Relaxed structures from a DFT study of interstitial He at the C core of the Frank partial of vacancy type in SiC (P63mc)

They can include metastable forms and reference structures, such as a clean host or a free molecule. Learned potentials proposed many of the starting structures, and made any amorphous part.

The defect in the dipole's cell (C360HeSi360), relaxed in r2SCAN:
721
Lattice="15.9459 -19.0004 0.0069 16.0182 19.0004 0.1043 0 0 12.3107" pbc="T T T"
Si 19.472 -8.434 0.049
C 21.251 -8.995 0.052
C 14.196 -6.488 0.05
C 19.481 -6.546 0.072
Si 15.982 -5.93 0.069
Si 21.235 -5.866 0.075
C 16.032 -4.059 0.106
C 21.253 -4 0.095
C 10.711 -3.709 0.068
Si 17.796 -3.438 0.111
Si 12.552 -3.339 0.104
C 9.037 2.889 0.123
Si 21.25 3.99 0.148
C 10.699 5.615 0.117
Si 7.116 5.75 0.067
C 16.013 5.93 0.124
C 21.277 5.851 0.107
Si 12.464 6.379 0.12
Si 17.773 6.571 0.116
C 7.126 7.657 0.065
C 12.471 8.256 0.097
C 17.769 8.463 0.091
Si 10.661 8.683 0.087
Si 15.992 9.078 0.091
C 10.663 10.564 0.065
C 17.876 -1.565 0.151
C 12.7 -1.516 0.188
Si 10.99 -0.88 0.235
Si 16.136 -0.936 0.162
Si 21.36 -0.914 0.152
C 16.131 0.929 0.195
Si 14.396 1.55 0.208
Si 19.542 1.551 0.224
C 14.299 3.41 0.164
C 19.495 3.421 0.157
Si 10.751 3.762 0.158
Si 16.037 4.056 0.154
C 11.078 0.907 0.293
C 21.278 0.915 0.305
Si 9.28 1.036 0.4
Si 6.306 0.186 1.251
C 25.257 0.461 1.345
C 7.997 -3.321 1.405
C 2.619 -2.909 1.444
Si 4.445 -2.32 1.419
C 4.464 -0.375 1.354
Si 0.782 0.323 1.425
C 16.777 -16.754 1.469
C 18.615 -14.2 1.519
C 13.231 -14.037 1.5
Si 15.03 -13.488 1.512
Si 20.403 -13.514 1.548
C 15.041 -11.569 1.542
C 9.73 -11.097 1.518
Si 13.285 -10.822 1.536
C 7.945 -8.386 1.501
Si 11.514 -8.146 1.538
C 6.163 -5.676 1.476
Si 7.969 -5.226 1.462
Si 24.229 -1.104 1.539
C 30.887 -0.307 1.536
Si 27.183 0.532 1.478
C 6.322 2.294 1.495
Si 2.658 2.877 1.47
C 20.399 -11.585 1.574
Si 18.606 -10.995 1.561
C 18.597 -9.096 1.581
C 13.265 -8.93 1.555
C 23.924 -8.747 1.601
Si 16.829 -8.456 1.577
Si 22.118 -8.305 1.596
C 16.844 -6.567 1.604
C 22.117 -6.437 1.611
C 11.52 -6.265 1.557
Si 18.61 -5.937 1.614
Si 13.34 -5.832 1.592
Si 23.865 -5.711 1.601
C 18.647 -4.064 1.643
C 13.4 -3.984 1.64
C 23.844 -3.891 1.598
Si 20.397 -3.405 1.643
Si 9.815 -3.01 1.609
Si 25.497 -2.977 1.592
C 29.107 -2.934 1.566
C 27.364 2.521 1.562
Si 29.185 3.027 1.574
Si 8.049 3.312 1.634
Si 23.878 3.801 1.577
C 8.029 5.222 1.618
C 23.933 5.647 1.588
Si 25.754 6.005 1.601
Si 9.78 6.1 1.647
Si 20.416 6.509 1.644
C 9.797 7.983 1.629
Si 7.981 8.375 1.606
C 15.125 8.423 1.635
C 20.418 8.391 1.622
Si 23.994 8.724 1.608
Si 13.331 8.942 1.632
Si 18.655 9.076 1.626
C 13.319 10.841 1.608
C 18.64 10.975 1.607
Si 11.51 11.298 1.602
Si 22.201 11.415 1.602
Si 16.856 11.631 1.604
C 11.495 13.213 1.589
C 16.837 13.553 1.583
Si 13.215 14.087 1.581
Si 18.634 14.169 1.576
Si 14.968 16.754 1.554
Si 15.184 -3.418 1.651
C 15.282 -1.554 1.699
C 20.493 -1.544 1.684
Si 13.555 -0.916 1.725
Si 18.734 -0.938 1.695
Si 16.963 1.562 1.733
C 11.69 3.322 1.708
C 16.899 3.438 1.697
C 22.094 3.36 1.691
Si 13.418 3.991 1.699
Si 18.644 4.055 1.692
C 13.376 5.842 1.664
C 18.643 5.931 1.659
Si 15.129 6.536 1.659
C 9.95 -1.178 1.802
C 13.579 0.926 1.76
C 18.7 0.927 1.753
Si 11.843 1.508 1.811
Si 22.169 1.514 1.883
C 8.766 -0.062 2.043
C 7.28 -0.564 2.618
Si 24.478 1.276 2.831
Si 7.18 -2.515 2.901
Si 3.552 0.303 2.924
C 14.037 -16.692 3.004
Si 15.869 -16.098 3.013
C 15.911 -14.172 3.046
Si 12.381 -13.296 3.043
Si 8.847 -7.849 3.04
C 8.832 -5.95 3.019
Si 5.311 -4.95 3.008
C 5.343 -3.006 2.968
C 1.709 -0.327 2.956
C 28.056 -0.27 3.039
C 3.577 2.236 3.002
Si 5.395 2.916 3.03
Si 17.71 -13.556 3.062
C 17.716 -11.636 3.093
C 12.383 -11.383 3.07
Si 15.941 -10.969 3.087
Si 21.263 -10.884 3.122
Si 10.637 -10.568 3.06
C 15.935 -9.074 3.109
C 21.252 -8.996 3.129
C 10.6 -8.677 3.071
Si 14.178 -8.366 3.101
Si 19.472 -8.434 3.126
Si 24.798 -8.041 3.141
C 14.196 -6.488 3.128
C 19.481 -6.546 3.15
C 24.799 -6.17 3.139
Si 15.982 -5.93 3.147
Si 10.661 -5.57 3.095
Si 26.52 -5.269 3.135
C 10.709 -3.706 3.144
Si 22.991 -3.317 3.136
C 26.492 -3.339 3.128
Si 28.156 -2.334 3.1
C 23.156 -1.421 3.111
Si 29.956 0.356 3.072
C 24.698 3.094 3.095
Si 26.543 3.326 3.111
C 5.378 4.877 3.082
C 26.601 5.248 3.135
Si 7.116 5.748 3.144
Si 23.075 6.33 3.139
C 7.126 7.655 3.142
C 23.077 8.205 3.146
C 10.663 10.563 3.143
C 21.303 10.846 3.144
C 15.974 10.981 3.147
Si 14.174 11.552 3.143
Si 19.537 11.585 3.141
C 14.145 13.493 3.123
C 19.526 13.505 3.119
Si 15.926 14.186 3.118
C 15.898 16.116 3.096
Si 17.722 16.748 3.085
Si 21.236 -5.866 3.153
C 16.032 -4.059 3.184
C 21.253 -4 3.173
Si 17.796 -3.438 3.189
Si 12.549 -3.336 3.182
C 17.876 -1.565 3.229
Si 16.136 -0.935 3.24
Si 21.36 -0.914 3.229
C 8.994 2.867 3.201
C 14.3 3.41 3.243
C 19.495 3.421 3.235
Si 10.739 3.746 3.233
Si 21.25 3.99 3.225
Si 16.037 4.056 3.233
C 10.691 5.605 3.194
C 16.013 5.93 3.202
C 21.277 5.851 3.185
Si 12.46 6.375 3.197
Si 17.773 6.571 3.194
C 12.469 8.253 3.175
C 17.769 8.463 3.169
Si 10.66 8.681 3.165
Si 21.321 8.956 3.156
Si 15.992 9.078 3.169
C 12.693 -1.51 3.265
Si 10.981 -0.87 3.313
C 16.132 0.93 3.274
Si 14.397 1.55 3.288
Si 19.542 1.551 3.302
C 11.047 0.919 3.371
C 21.279 0.915 3.383
Si 9.225 1.025 3.476
Si 6.352 0.234 4.304
C 4.488 -0.357 4.424
C 25.257 0.461 4.423
C 16.777 -16.753 4.547
Si 7.97 -5.224 4.54
C 7.998 -3.318 4.484
C 2.625 -2.902 4.521
Si 4.454 -2.307 4.496
Si 0.782 0.324 4.503
Si 2.658 2.878 4.547
C 18.614 -14.2 4.597
C 13.231 -14.037 4.577
Si 15.029 -13.487 4.59
Si 20.403 -13.515 4.626
C 15.04 -11.569 4.62
C 9.73 -11.097 4.595
Si 18.606 -10.995 4.639
Si 13.285 -10.821 4.613
C 13.265 -8.929 4.632
C 7.945 -8.386 4.579
Si 11.513 -8.146 4.616
C 11.52 -6.264 4.634
C 6.164 -5.675 4.554
C 29.107 -2.934 4.644
Si 24.229 -1.104 4.617
C 30.887 -0.307 4.615
Si 27.183 0.532 4.556
C 6.346 2.288 4.556
C 27.363 2.522 4.64
Si 14.968 16.754 4.632
C 20.399 -11.586 4.652
C 18.597 -9.096 4.659
C 23.924 -8.748 4.678
Si 16.829 -8.456 4.655
Si 22.118 -8.305 4.673
C 16.844 -6.567 4.682
C 22.118 -6.437 4.688
Si 18.61 -5.937 4.692
Si 13.34 -5.831 4.669
Si 23.865 -5.711 4.678
C 18.647 -4.064 4.721
C 13.399 -3.982 4.716
C 23.844 -3.891 4.676
Si 15.183 -3.418 4.728
Si 20.397 -3.405 4.72
Si 9.817 -3.01 4.687
Si 25.497 -2.977 4.67
Si 29.185 3.027 4.652
Si 8.038 3.309 4.71
Si 23.878 3.801 4.655
C 8.028 5.219 4.696
C 23.933 5.648 4.666
C 13.374 5.841 4.741
C 18.643 5.931 4.737
Si 25.754 6.005 4.679
Si 9.778 6.097 4.724
Si 15.128 6.536 4.737
Si 20.416 6.509 4.721
C 9.797 7.981 4.706
Si 7.982 8.374 4.683
C 15.124 8.422 4.713
C 20.418 8.391 4.699
Si 23.994 8.724 4.686
Si 13.33 8.941 4.709
Si 18.656 9.077 4.703
C 13.319 10.84 4.686
C 18.641 10.976 4.684
Si 11.51 11.298 4.68
Si 22.202 11.415 4.68
Si 16.857 11.633 4.682
C 11.495 13.213 4.667
C 16.839 13.555 4.66
Si 13.215 14.087 4.658
Si 18.637 14.173 4.654
C 15.279 -1.554 4.776
C 20.493 -1.544 4.762
Si 13.552 -0.915 4.802
Si 18.734 -0.937 4.773
C 13.572 0.926 4.835
C 18.7 0.927 4.831
Si 16.963 1.562 4.812
C 11.684 3.321 4.785
C 16.9 3.438 4.775
C 22.094 3.36 4.769
Si 13.414 3.989 4.776
Si 18.645 4.055 4.77
C 9.95 -1.178 4.881
Si 11.831 1.506 4.886
Si 22.169 1.514 4.961
C 8.765 -0.067 5.125
C 7.281 -0.558 5.689
Si 24.478 1.276 5.909
C 5.344 -3.003 6.045
Si 7.179 -2.51 5.977
C 1.714 -0.325 6.031
Si 3.562 0.306 5.996
C 14.037 -16.691 6.082
Si 15.868 -16.097 6.091
C 15.911 -14.172 6.124
Si 17.71 -13.555 6.139
Si 12.381 -13.296 6.121
C 12.383 -11.383 6.148
Si 10.637 -10.568 6.137
C 10.6 -8.676 6.148
Si 8.847 -7.849 6.117
C 8.833 -5.95 6.096
Si 5.312 -4.948 6.085
C 28.056 -0.27 6.117
C 3.583 2.238 6.076
Si 5.402 2.91 6.102
C 17.715 -11.636 6.17
Si 15.941 -10.969 6.164
Si 21.263 -10.883 6.198
C 15.935 -9.073 6.186
C 21.252 -8.995 6.207
Si 14.178 -8.365 6.178
Si 19.472 -8.434 6.204
Si 24.798 -8.041 6.218
C 14.196 -6.487 6.206
C 19.481 -6.546 6.227
C 24.799 -6.17 6.216
Si 15.982 -5.929 6.224
Si 21.236 -5.866 6.23
Si 10.661 -5.571 6.172
Si 26.52 -5.269 6.212
C 10.71 -3.707 6.223
Si 22.991 -3.317 6.214
C 26.492 -3.339 6.206
Si 28.156 -2.334 6.178
C 23.156 -1.421 6.188
Si 29.956 0.356 6.15
C 24.698 3.094 6.172
Si 26.543 3.326 6.189
C 5.381 4.874 6.156
C 26.601 5.248 6.213
Si 7.116 5.748 6.221
Si 23.075 6.33 6.217
C 7.126 7.655 6.22
C 23.077 8.205 6.223
C 17.769 8.463 6.247
Si 10.66 8.681 6.242
Si 21.322 8.957 6.234
Si 15.992 9.078 6.247
C 10.663 10.562 6.221
C 21.303 10.847 6.221
C 15.974 10.981 6.225
Si 14.174 11.552 6.22
Si 19.538 11.586 6.219
C 14.146 13.493 6.2
C 19.527 13.507 6.197
Si 15.927 14.187 6.195
C 15.9 16.117 6.173
Si 17.724 16.75 6.162
C 16.032 -4.059 6.261
C 21.253 -4 6.25
Si 17.795 -3.438 6.266
Si 12.55 -3.336 6.259
C 17.875 -1.565 6.307
C 12.693 -1.51 6.343
Si 16.135 -0.935 6.317
Si 21.36 -0.914 6.307
C 8.99 2.865 6.275
C 14.298 3.409 6.319
C 19.496 3.421 6.313
Si 10.736 3.745 6.31
Si 21.251 3.99 6.303
Si 16.036 4.056 6.31
C 10.69 5.604 6.272
C 16.013 5.93 6.279
C 21.277 5.851 6.262
Si 12.459 6.374 6.275
Si 17.772 6.571 6.271
C 12.469 8.253 6.252
Si 10.981 -0.87 6.392
C 16.129 0.93 6.35
Si 14.393 1.55 6.364
Si 19.543 1.551 6.379
C 11.045 0.919 6.451
C 21.279 0.915 6.461
Si 9.224 1.025 6.555
Si 6.353 0.232 7.376
C 4.489 -0.357 7.5
C 25.257 0.461 7.501
C 16.777 -16.753 7.623
C 6.165 -5.675 7.631
Si 7.97 -5.225 7.616
C 7.999 -3.319 7.559
C 2.625 -2.902 7.599
Si 4.455 -2.306 7.573
Si 0.784 0.324 7.579
Si 27.183 0.532 7.633
C 6.346 2.288 7.631
Si 2.658 2.878 7.622
C 18.615 -14.199 7.674
C 13.231 -14.037 7.655
Si 15.029 -13.487 7.667
Si 20.403 -13.513 7.7
C 15.041 -11.569 7.697
C 20.399 -11.584 7.727
C 9.73 -11.097 7.673
Si 18.606 -10.995 7.716
Si 13.285 -10.821 7.691
C 18.597 -9.095 7.736
C 13.265 -8.93 7.71
Si 16.829 -8.456 7.732
C 7.944 -8.387 7.656
Si 11.514 -8.146 7.693
C 11.52 -6.264 7.711
Si 13.34 -5.831 7.747
Si 25.497 -2.977 7.748
C 29.107 -2.934 7.721
Si 24.229 -1.104 7.695
C 30.888 -0.306 7.691
C 27.363 2.522 7.717
Si 29.185 3.027 7.73
Si 23.878 3.801 7.733
C 23.933 5.648 7.744
C 11.495 13.213 7.744
C 16.84 13.555 7.738
Si 13.216 14.087 7.736
Si 18.637 14.173 7.731
Si 14.968 16.754 7.709
C 23.924 -8.747 7.756
Si 22.118 -8.305 7.751
C 16.844 -6.567 7.759
C 22.117 -6.437 7.766
Si 18.61 -5.937 7.77
Si 23.865 -5.711 7.756
C 18.647 -4.064 7.798
C 13.399 -3.982 7.794
C 23.844 -3.891 7.753
Si 15.184 -3.418 7.805
Si 20.397 -3.405 7.798
Si 9.817 -3.011 7.765
C 20.493 -1.544 7.84
Si 18.734 -0.937 7.85
Si 8.038 3.309 7.786
C 22.094 3.36 7.846
Si 18.645 4.055 7.847
C 8.029 5.22 7.773
C 13.374 5.841 7.819
C 18.643 5.931 7.814
Si 25.754 6.005 7.756
Si 9.778 6.098 7.802
Si 15.128 6.536 7.814
Si 20.416 6.509 7.799
C 9.797 7.981 7.784
Si 7.982 8.375 7.76
C 15.124 8.422 7.79
C 20.418 8.391 7.777
Si 23.994 8.724 7.763
Si 13.33 8.941 7.786
Si 18.656 9.077 7.781
C 13.319 10.841 7.763
C 18.641 10.976 7.761
Si 11.51 11.298 7.757
Si 22.202 11.415 7.757
Si 16.857 11.633 7.759
C 15.279 -1.554 7.854
Si 13.552 -0.915 7.88
C 13.571 0.926 7.913
C 18.7 0.927 7.908
Si 16.963 1.562 7.888
C 11.684 3.321 7.86
C 16.9 3.438 7.852
Si 13.415 3.989 7.852
C 9.95 -1.179 7.96
Si 11.831 1.506 7.965
Si 22.169 1.514 8.039
C 8.764 -0.069 8.206
C 7.28 -0.567 8.76
Si 24.478 1.276 8.987
C 5.344 -3.006 9.123
Si 7.18 -2.516 9.054
C 1.712 -0.325 9.108
Si 3.559 0.305 9.071
C 14.037 -16.691 9.159
Si 15.869 -16.098 9.168
C 15.911 -14.172 9.202
Si 17.711 -13.555 9.217
Si 12.381 -13.296 9.199
C 17.716 -11.636 9.248
C 12.383 -11.383 9.225
Si 15.941 -10.969 9.242
Si 10.637 -10.568 9.215
C 10.6 -8.677 9.226
Si 8.847 -7.85 9.194
C 8.834 -5.953 9.172
Si 10.662 -5.572 9.25
Si 5.311 -4.95 9.163
C 28.056 -0.27 9.195
Si 29.956 0.356 9.227
C 3.578 2.238 9.151
Si 5.393 2.919 9.171
C 5.378 4.881 9.23
Si 17.723 16.749 9.239
Si 21.262 -10.883 9.276
C 15.935 -9.073 9.264
C 21.251 -8.995 9.284
Si 14.178 -8.366 9.256
Si 19.472 -8.434 9.282
Si 24.798 -8.041 9.296
C 14.196 -6.488 9.283
C 19.48 -6.546 9.305
C 24.799 -6.17 9.294
Si 15.982 -5.93 9.302
Si 21.235 -5.866 9.308
Si 26.52 -5.269 9.29
C 16.032 -4.059 9.338
C 21.253 -4 9.328
C 10.711 -3.708 9.3
Si 17.796 -3.438 9.344
Si 12.55 -3.336 9.337
Si 22.991 -3.317 9.292
C 26.492 -3.339 9.283
Si 28.156 -2.334 9.255
C 23.156 -1.421 9.266
C 8.996 2.869 9.348
C 24.698 3.094 9.25
Si 26.543 3.326 9.267
C 26.601 5.248 9.291
C 10.692 5.606 9.349
Si 7.115 5.752 9.296
C 21.277 5.851 9.34
Si 23.075 6.33 9.294
Si 17.773 6.571 9.349
C 7.125 7.658 9.296
C 23.077 8.205 9.301
C 12.469 8.254 9.33
C 17.769 8.463 9.324
Si 10.661 8.682 9.319
Si 21.321 8.956 9.311
Si 15.992 9.078 9.324
C 10.663 10.563 9.298
C 21.303 10.846 9.298
C 15.974 10.981 9.302
Si 14.174 11.552 9.298
Si 19.537 11.585 9.297
C 14.146 13.493 9.278
C 19.527 13.506 9.275
Si 15.926 14.187 9.273
C 15.899 16.116 9.251
C 17.876 -1.565 9.384
C 12.693 -1.511 9.421
Si 16.136 -0.935 9.394
Si 21.36 -0.914 9.385
C 16.131 0.93 9.426
Si 14.396 1.55 9.44
C 14.3 3.41 9.396
C 19.495 3.421 9.39
Si 10.742 3.747 9.387
Si 21.25 3.99 9.381
Si 16.037 4.056 9.387
C 16.013 5.93 9.357
Si 12.461 6.375 9.353
Si 10.982 -0.87 9.47
C 11.044 0.919 9.531
C 21.279 0.915 9.538
Si 19.542 1.551 9.457
Si 9.222 1.026 9.637
Si 6.342 0.199 10.441
C 8.001 -3.33 10.634
C 4.481 -0.367 10.576
C 25.257 0.461 10.578
C 16.777 -16.753 10.701
C 13.232 -14.037 10.733
Si 15.03 -13.488 10.745
C 7.945 -8.387 10.734
C 6.164 -5.677 10.709
Si 7.971 -5.23 10.692
C 2.622 -2.906 10.676
Si 4.45 -2.314 10.651
Si 0.783 0.323 10.657
Si 27.183 0.532 10.711
C 6.326 2.316 10.687
Si 2.658 2.877 10.7
C 18.615 -14.2 10.752
Si 20.403 -13.514 10.778
C 15.041 -11.569 10.775
C 20.399 -11.585 10.806
C 9.731 -11.097 10.751
Si 18.606 -10.995 10.794
Si 13.285 -10.822 10.769
C 18.597 -9.095 10.814
C 13.265 -8.93 10.787
C 23.924 -8.747 10.834
Si 16.829 -8.456 10.81
Si 22.117 -8.305 10.829
Si 11.514 -8.147 10.771
C 16.844 -6.567 10.837
C 22.117 -6.437 10.844
C 11.52 -6.265 10.789
Si 18.61 -5.937 10.847
Si 13.34 -5.832 10.824
Si 23.865 -5.711 10.834
C 23.844 -3.891 10.831
Si 9.818 -3.015 10.843
Si 25.497 -2.977 10.825
C 29.107 -2.934 10.799
Si 24.229 -1.104 10.772
C 30.888 -0.307 10.769
C 27.364 2.522 10.795
Si 29.185 3.027 10.807
Si 23.878 3.801 10.81
C 8.033 5.234 10.85
C 23.933 5.647 10.821
Si 25.754 6.005 10.834
Si 7.982 8.376 10.838
Si 23.994 8.724 10.841
C 13.319 10.841 10.841
C 18.641 10.975 10.839
Si 11.51 11.298 10.835
Si 22.201 11.414 10.835
Si 16.857 11.632 10.837
C 11.495 13.213 10.822
C 16.838 13.554 10.816
Si 13.215 14.087 10.813
Si 18.635 14.17 10.809
Si 14.968 16.754 10.787
C 18.647 -4.064 10.876
C 13.4 -3.984 10.871
Si 15.184 -3.418 10.883
Si 20.397 -3.405 10.876
C 15.281 -1.554 10.931
C 20.493 -1.544 10.917
Si 18.734 -0.938 10.928
Si 8.056 3.338 10.855
C 11.689 3.324 10.938
C 16.899 3.438 10.93
C 22.094 3.36 10.924
Si 13.418 3.991 10.929
Si 18.644 4.055 10.925
C 13.376 5.842 10.896
C 18.643 5.931 10.892
Si 9.783 6.104 10.88
Si 15.129 6.537 10.892
Si 20.416 6.509 10.877
C 9.798 7.985 10.861
C 15.125 8.423 10.867
C 20.418 8.391 10.854
Si 13.331 8.942 10.864
Si 18.655 9.076 10.858
C 9.953 -1.184 11.039
Si 13.555 -0.916 10.957
C 13.578 0.926 10.988
C 18.7 0.927 10.985
Si 11.841 1.509 11.038
Si 16.963 1.562 10.966
Si 22.169 1.514 11.116
C 8.769 -0.089 11.298
C 7.271 -0.61 11.83
Si 7.176 -2.528 12.125
Si 24.478 1.276 12.064
C 14.037 -16.692 12.237
Si 15.869 -16.098 12.246
Si 5.309 -4.953 12.24
C 5.338 -3.013 12.2
C 1.711 -0.327 12.186
Si 3.556 0.302 12.15
He 7.462 1.476 12.185
C 3.577 2.235 12.232
C 15.911 -14.172 12.279
Si 17.711 -13.556 12.295
Si 12.381 -13.296 12.276
C 17.716 -11.636 12.326
C 12.383 -11.383 12.303
Si 15.941 -10.969 12.32
Si 10.637 -10.568 12.293
C 15.935 -9.074 12.342
C 10.6 -8.677 12.304
Si 14.178 -8.366 12.334
Si 8.847 -7.849 12.273
C 8.833 -5.951 12.251
Si 10.662 -5.572 12.328
Si 28.156 -2.334 12.333
C 23.156 -1.421 12.344
C 28.056 -0.27 12.272
Si 29.956 0.356 12.305
Si 5.388 2.919 12.259
C 24.698 3.094 12.328
Si 26.543 3.326 12.344
C 5.379 4.879 12.312
C 15.898 16.116 12.329
Si 17.722 16.747 12.317
Si 21.263 -10.883 12.354
Si 24.798 -8.041 12.374
C 24.799 -6.17 12.372
Si 26.52 -5.269 12.368
Si 22.991 -3.317 12.369
C 26.492 -3.339 12.361
C 26.601 5.248 12.368
Si 23.075 6.33 12.372
C 23.077 8.205 12.379
Si 21.321 8.956 12.389
C 21.303 10.846 12.376
C 15.974 10.98 12.38
Si 14.174 11.552 12.376
Si 19.536 11.584 12.374
C 14.145 13.493 12.356
C 19.524 13.503 12.352
Si 15.926 14.186 12.351
